PBEsol run on Cd2HgSeTe2 (Cm) finished: bulk modulus B = 44 GPa
HSE06 run on cubic Cs2NaCdF6 (Fm-3m) finished: cell volume per atom = 18.3 Å³ per atom
SevenNet-0 (machine-learned potential) run on tetragonal Ti2NiB2 (P4/mbm) finished: C44 = 152.6 GPa, Poisson's ratio from the Hill-averaged bulk and shear moduli = 0.323, polycrystalline longitudinal elastic wave velocity v_l = 7.999 km s⁻¹, polycrystalline shear wave velocity = 4.091 km s⁻¹, Debye temperature from elastic constants = 624.3 K
r2SCAN run on tetragonal KAuC2 (P4_2/mmc) finished: lowest zone-center optical phonon frequency (negative if imaginary) = 25.05 cm^-1